First-principles data

Q: What does HSE03 give for Ti₃FeRh₂ (P4/mmm, tetragonal) (remark: doubtful: the cells may be in different spin or electronic states, so their differences needn't come from the stated change; without LO-TO splitting)?
A: The ω_max(Γ) is 339 cm⁻¹.

Q: What does HISS give for AgAl3 (Pmmm)?
A: The DOS within ~0.2 eV of EF is 0.283 states/eV per atom.